First-principles data

We ran PBEsol + a wind-force scattering model on the vacancy-mediated Si self-diffusion jump in niobium disilicide in P6_222 (2.64 Å hop along (0.32, 0.63, 0) in fractional coordinates) (remark: the same calculation in r2SCAN missed its lab check; the calculated sign isn't robust; its sign is often wrong in transition metals) and found that its wind effective charge–resistivity product K for current along the hop direction (negative if the atom is pushed with the electrons) is 6 μΩ·cm.

We ran rev-vdW-DF2 on r2SCAN+rVV10 geometries on one H2O molecule in amorphous SiOCN with 11 at.% H (Si40O40N18C10H14 model) (lowest-energy site in one cell, centered 1.97 Å from the nearest atom of the pristine glass, shortest contact H–O 1.88 Å) (remark: not checked against measurements; the glass is a bond-switching model; for the intact gas, which may also react with the glass) and found that its E_sol (vs. free gas, < 0 if bound) is -0.73 eV.

When magnesium- and germanium-codoped wurtzite AlN, with 12.5% and 12.5% of cation sites occupied, respectively (zero stress, single Al36Mg6Ge6N48 SQS, monodomain state) is calculated with r²SCAN (remark: not checked against measurements), the elastic constant C11 is 369 GPa, the elastic constant C12 is 129 GPa, the elastic constant C13 is 99 GPa, the elastic constant C33 is 348 GPa and the elastic constant C44 is 111 GPa.

When a shorted capacitor of polar (Pca21) Hf0.5Zr0.5O2 (001) between Au(111) electrodes (8 cation planes thick, ordered alloy, fcc Au strained to fit the film, abrupt single-domain model, polarization counted from cubic fluorite) is calculated with TASK on r2SCAN+rVV10 geometries (remark: the same calculation in r2SCAN+rVV10 missed its lab check; an electrode reconstructed; includes any change in the interface's bonding), the n-type SBH difference between polarization states (away from minus toward the electrode) is 0.04 eV.

When the reaction Mo(PhEt)2 → Mo(PhEt)* + PhEt* (Mo(PhEt)2 = bis(ethylbenzene)molybdenum) at a full inhibitor layer of bis(dimethylamino)dimethylsilane (bound by SiMe2(NMe2)2 → SiC4H12N* + C2H6N*; 1.1 per nm²), less one molecule per cell, on bare TiN(100) surface (1.78 nm² slab cell, gas phase at 10 Pa) is calculated with transition-state theory on optB88-vdW//r2SCAN+rVV10 (remark: not checked against measurements; a structure isn't fully relaxed; from a constrained structure, not a true saddle; with estimated vibrations), the log10 of the reaction probability per impingement at T = 250 °C is 0.0.

When the loss of one Br atom from adsorbed AlBr3 to the Mo(321) surface, leaving AlBr2* and Br* is calculated with rev-vdW-DF2 (remark: this method missed its lab check; no saddle, as the path falls straight to the products; a reactant or product has no intact minimum; further bonds break past the saddle), the barrier along the proposed path, relative to the gas-phase reactant is -3.40 eV.

We ran ωB97M-V/C-PCM//B3LYP-D4 with no outer waters and a literature proton hydration energy on the aqueous-phase deprotonation step [WO(C2O4)(OH)2(H2O)] → [WO2(C2O4)(OH)(H2O)]⁻ + H⁺ (ligand, in any protonation state: oxalate) (remark: the same calculation in ωB97M-V/SMD missed its lab check) and found that its dissociation constant (pKa, 25 °C) is -8.0.

When an inhibitor layer of butanethiol (bound by BuSH + OH* → C4H9S* + H2O) on amorphous SiO2 with 4.1 OH per nm² (1.45 nm² cell) is calculated with rev-vdW-DF2//r2SCAN+rVV10 (remark: r2SCAN+rVV10 missed its lab check on layers' densities and losses; one patch of a glass that a learned potential made; the slab has a lower form; this layer may not form), the coverage-dependent reaction energy per added molecule (0 to 0.7 molecules per nm²) is 0.19 eV, the coverage-dependent reaction energy per added molecule (0.7 to 1.4 molecules per nm²) is 0.30 eV, the coverage-dependent reaction energy per added molecule (1.4 to 2.1 molecules per nm²) is 0.23 eV and the coverage-dependent reaction energy per added molecule (2.1 to 2.8 molecules per nm²) is 0.21 eV.

We ran optB88-vdW//rev-vdW-DF2 on RuO4 adsorbed on the Ru(0001) surface precovered with 9.8 × 10^14 O atoms/cm² (cell cross-section 1.02 nm^2) (remark: the same calculation in rev-vdW-DF2 missed its lab check on clean surfaces; an adsorbed state may be short-lived; it may split as it lands; a ligand has nearly left the adsorbed molecule; it binds differently on the clean surface) and found that its change in adsorption energy relative to the clean surface (positive = weaker binding) is 2.37 eV.

When an adsorbed manganese cluster of 3 atoms on clean AlN(10-10) (lowest-energy geometry found, no chemical reaction with the support) is calculated with rev-vdW-DF2 (remark: the same calculation in r2SCAN+rVV10 missed its lab check; the flat form isn't level), the per-atom dissociation energy of the supported cluster into isolated adatoms is 0.33 eV, the energy required to detach a single atom from the cluster onto the bare surface as an isolated adatom is 0.42 eV and the binding energy per atom relative to free atoms (positive = bound) is 2.43 eV.

When the loss of one Cl atom from adsorbed Al(CH3)Cl to the Rh(211) surface, leaving Al(CH3)* and Cl* is calculated with optB88-vdW//rev-vdW-DF2 (remark: the same calculation in rev-vdW-DF2 missed its lab check), the barrier height from the adsorbed reactant to the transition state is 0.15 eV.

When CHOH* → CH* + OH* on TiSi2(021) (C49, Si-term., a < c < b) is calculated with rev-vdW-DF2 (remark: this method missed its lab check), the barrier height from the adsorbed reactant to the transition state is 0.66 eV.

When an O atom (neighbours Zn at 1.89 Å (which has 3 O), Zn at 2.05 Å (5 O), Zn at 2.06 Å (4 O), Zn at 2.15 Å (4 O); 2.86 Å from the defect) at an O vacancy (charge 0; the missing O was bonded to 4 Zn; nearest metals Zn at 1.7 Å, Zn at 1.8 Å, Zn at 2.0 Å, Zn at 2.1 Å and Zn at 2.8 Å) in amorphous indium gallium zinc oxide with an atomic ratio of In:Ga:Zn = 1:1:4 (smeared by 1 eV, energy axis anchored to the peak position measured for ZnO) is calculated with r2SCAN with a full core hole (remark: such values missed their lab check; a learned potential made the glass), the O K-edge absorption threshold (taken at a cross-section of 0.25 Mb) is 531.39 eV, the E_centroid (O K-edge XAS, 528–548 eV) is 538.42 eV, the 1st peak energy in O K-XANES (of 4 peaks) is 533.2 eV, the absorption peak position E_peak at the O K edge (peak 2 of 4) is 536.3 eV, the E_peak (O K-edge absorption, peak 3 of 4) is 538.4 eV and the E_peak (O K-edge XAS, peak 4 of 4) is 544.8 eV.

When the electron-attachment-induced cleavage of vapor-phase MnH(CO)3 into neutral Mn(CO)3 and the atomic hydrogen anion is calculated with PBE0-D3(BJ)//ωB97X-D3(BJ) (remark: not checked against measurements; a ground state's spin is unsure), the thermochemical threshold E_th(0 K) is 1.81 eV.

We ran transition-state theory on rev-vdW-DF2//r2SCAN+rVV10 on the reaction [C2H2N3]* + MoCl5 → Cl* + [C2H2N3]MoCl4 at a full inhibitor layer of 1,2,4-triazole (bound by triazole + NH2* → C2H2N3* + NH3; 3.4 per nm²), less one molecule per cell, on amorphous Si3N4 with 4.3×10¹⁴ cm⁻² NH2 and 4.3×10¹⁴ cm⁻² NH (1.16 nm² slab cell, gas phase at 10 Pa) (remark: not checked against measurements; its edge-sharing tetrahedra may be unusually reactive; one patch of a glass that a learned potential made; the slab has a lower form; with estimated vibrations) and found that its log10 of the rate constant from the adsorbed state in s⁻¹ at 400 °C is -1.5.

When gaseous RuClBr⁻ (quartet, anion of: bromochlororuthenium) is calculated with ωB97X-D3(BJ), the Hirshfeld charge on Ru is -0.06 e, the Hirshfeld charge on Cl is -0.47 e, the Hirshfeld charge on Br is -0.47 e, the Ru Hirshfeld spin population is 2.75, the Cl Hirshfeld spin population is 0.13 and the Br Hirshfeld spin population is 0.13.